{"compound": "Y2ZnSi3", "space_group": "Fddd", "method": "DFT-r2SCAN", "E_f [eV per atom]": -0.69}
{"compound": "B3 BeSe", "method": "DFT-r2SCAN", "E_f [eV per atom]": -0.94}
{"compound": "hexagonal Ga3IrEu2", "space_group": "P6_3/mmc", "method": "DFT-r2SCAN", "E_f [eV per atom]": -0.69}
{"compound": "orthorhombic BaLi2Te2", "space_group": "Pnma", "method": "DFT-r2SCAN", "E_f [eV per atom]": -1.54}
{"compound": "Y3Co", "space_group": "Pnma", "system": "no spin", "method": "DFT-r2SCAN", "E_f [eV per atom]": -0.03}
{"compound": "G-phase Al16Co7Zr6", "method": "DFT-r2SCAN", "E_f [eV per atom]": -0.57}
{"compound": "B2 BiIn", "method": "DFT-r2SCAN", "E_f [eV per atom]": 0.11}
{"compound": "orthorhombic Cd2HgSe2S", "space_group": "Cmc2_1", "method": "r2SCAN+rVV10", "E_f [eV per atom]": -0.56}
{"compound": "monoclinic Mo4FeSr5O15", "space_group": "C2/m", "method": "DFT-r2SCAN", "E_f [eV per atom]": -2.62}
{"compound": "cubic Fe7Mn", "space_group": "Im-3m", "method": "DFT-r2SCAN", "E_f [eV per atom]": 0.06}
{"compound": "tetragonal NbTi8", "space_group": "I4/mmm", "method": "DFT-r2SCAN", "E_f [eV per atom]": 0.09}
{"compound": "monoclinic Pt5Rh", "space_group": "C2/m", "system": "spin polarization neglected", "method": "DFT-r2SCAN", "E_f [eV per atom]": -0.01}
{"compound": "Sc3CuGa2", "space_group": "P-3m1", "method": "DFT-r2SCAN", "E_f [eV per atom]": -0.54}
{"compound": "rhombohedral In3YS6", "space_group": "R3", "method": "DFT-r2SCAN", "E_f [eV per atom]": -1.13}
{"compound": "monoclinic GaFe6", "space_group": "C2/m", "method": "DFT-r2SCAN", "E_f [eV per atom]": -0.07}
{"compound": "Ba2LuBiO6", "space_group": "R-3", "method": "DFT-r2SCAN", "E_f [eV per atom]": -2.68}